Simulation summary

Within RPBE, Ni at the fcc Cu Σ5 (310)[001] symmetric tilt GB (solute concentration at the boundary of 1 atom/0.81 nm²) (remark: the same calculation in r2SCAN missed its lab check) is found to have a segregation energy from a substitutional site in bulk Cu (negative if bound) (most stable site) of 0.00 eV.